Calculated properties

With r2SCAN, we obtain for a Zn-on-Al substitution (ZnAl) in LaCo4Al (P-6m2) (1 out of 6) a substitutional energy of 0.48 eV.